DFT results

According to DFT-r2SCAN, Al$_{12}$Mn(100) [Im$\bar{3}$, #204] (outermost layer 4 Al, subsurface MnAl$_4$) has an E$_{vac}$ − E$_F$ of 4.02 eV.